Simulation summary

Mg₂SnSiN₄ (#82), neutral Si antisite on the Mg site (site 1 of 2), 32-atom supercell, referenced to the pure elements | DFT-r2SCAN (remark: doubtful: it includes the strain energy of another functional's geometry) | ΔEf: 4.94 eV
Ga₄Al₂N₃P₃ (#156), neutral P antisite on the N site (site 1 of 3), 36-atom supercell, referenced to the pure elements | DFT-PBE | ΔEf: 0.16 eV